First-principles data

Crystal	Space group	System	Functional	Ionization potential [eV]
ordered Mg0.25Cd0.75Te(110)	I-42m, No. 121	terminated by Cd2Te2 over MgCdTe2, from the bulk band edges	r²SCAN+rVV10	5.75